With HSE06 (relaxed in HSE06), we obtain for interstitial H in amorphous In-Si oxide (In:Si = 5:1) (155-atom sample no. 6) (remark: a learned potential made the glass; the activation energy is too high, to judge by measurements on In-Ga-Zn oxides) an effective long-range hopping barrier with the deepest site as energy zero, charge +1 of 1.71 eV.